Computed values

## MnRbCsCl₄Br₂ (I-4m2)
PBEsol+DMFT results
calculated band gap: 1.44 eV

## Au2ZnSiS3Se (Cm)
GW (G0W0@HSE06) results
calculated band gap: 2.11 eV